Computed values

- monoclinic ordered PtGe0.5Si0.5 (P21/m): r2SCAN density 12.91 g/cm³, energy above competing phases 8 meV/atom, cohesive energy 5.55 eV/atom, states at Fermi level 0.23 per eV per atom
- orthorhombic TiVO4 (Pmm2): r2SCAN+rVV10 volume 10.9 Å³/atom
- cubic Co3Al4 (Ia-3d): r2SCAN bulk modulus 165 GPa
- trigonal KB5C (P31): DD-r2SCANH calculated band gap 2.40 eV
- BaThAlP3 (Cmcm): r2SCAN energy of formation -1.29 eV/atom
- rhombohedral Eu2Co17 (R-3m): r2SCAN volume 12.8 Å³/atom
- orthorhombic Gd3NTe3 (Cmce): r2SCAN+rVV10 density 7.50 g/cm³, cohesive energy 5.31 eV/atom
- trigonal HfCu2P2 (P-3m1): r2SCAN bulk modulus 140 GPa